We ran BEEF-vdW on Ca₂CuGe₂ in C2/m (remark: doubtful: it includes the strain energy of another functional's geometry) and found that its formation energy per atom is -0.52 eV/atom.
We ran r²SCAN on K3CeP2S8 in P21/c and found that its formation energy per atom is -1.28 eV/atom.
When RbMgAgTe2 in I-4m2 is calculated with r²SCAN, the formation energy per atom is -0.92 eV/atom.
We ran SevenNet-0 (machine-learned potential) on TiNb₅NiPt in Pmm2 and found that its formation energy per atom is -0.23 eV/atom.
We ran PET-OMAD-S (machine-learned potential) on ScAuSn5 in P4/mmm and found that its formation energy per atom is -0.18 eV/atom.
We ran LDA on TaCo₃ in I4/mmm (remark: doubtful: it includes the strain energy of another functional's geometry) and found that its formation energy per atom is -0.27 eV/atom.
We ran HSE06 on CaMoO₃ in I4/mcm (remark: doubtful: it includes the strain energy of another functional's geometry) and found that its formation energy per atom is -2.33 eV/atom. In the lab, CaMoO3 (Pnma) shows a formation enthalpy of -296 kcal/mol (298 K).
When MnPtCoGe in F-43m is calculated with LDA, the formation energy per atom is -0.07 eV/atom.
When Al₃B₃N₅P in Cm is calculated with PET-MAD-S 1.6 (machine-learned potential) (remark: doubtful: it includes the strain energy of another functional's geometry), the formation energy per atom is -0.75 eV/atom.
We ran rVV10 on C20H12I2N4O4 in Cc and found that its formation energy per atom is -0.18 eV/atom.
When Ba₃SiO in Pm-3m is calculated with PBEsol, the formation energy per atom is -1.21 eV/atom.
When CoIr₂Ni₃GeSi₅ in Pmm2 is calculated with r²SCAN, the formation energy per atom is -0.36 eV/atom.
When WNb in R-3m is calculated with PBEsol, the formation energy per atom is 0.43 eV/atom.
When Rb₄HfTe₄ in I-42m is calculated with r²SCAN, the formation energy per atom is -1.15 eV/atom.
We ran r²SCAN on Mg₂C₃ in C2/m and found that its formation energy per atom is 0.05 eV/atom. Experiment gives Mg2C3 (Pnnm) a formation enthalpy of 79.5 kJ/mol (298 K).
We ran LDA on TaFeRh₆ in P4/mmm (remark: doubtful: it includes the strain energy of another functional's geometry) and found that its formation energy per atom is -0.28 eV/atom.
We ran HSE06 on InSnGaF₆ in P3 (remark: doubtful: it includes the strain energy of another functional's geometry) and found that its formation energy per atom is -2.35 eV/atom.
When URh₂Si₂ in I4/mmm is calculated with OFR2 (remark: doubtful: it includes the strain energy of another functional's geometry), the formation energy per atom is -0.81 eV/atom.
We ran PBEsol on TiNb₂Si₂ in P4/mbm and found that its formation energy per atom is -0.83 eV/atom.
We ran MACE-MPA-0 (machine-learned potential) on PuSb in P6₃/mmc and found that its formation energy per atom is -0.60 eV/atom. In the lab, PuSb (Fm-3m) shows a formation enthalpy of -150 kJ/mol (298 K).
When Cs₄RuO₄ in C2/m is calculated with MACE-MPA-0 (machine-learned potential), the formation energy per atom is -1.29 eV/atom.
We ran MACE-MPA-0 (machine-learned potential) on Fe₄CoGa₂ in R-3m and found that its formation energy per atom is -0.14 eV/atom.
We ran vdW-DF-C09 on Cu₂Ag in P6₃/mmc (remark: doubtful: it includes the strain energy of another functional's geometry) and found that its formation energy per atom is 0.19 eV/atom.
When Ba₅Bi₂OTe in P4/mmm is calculated with SCAN, the formation energy per atom is -1.72 eV/atom.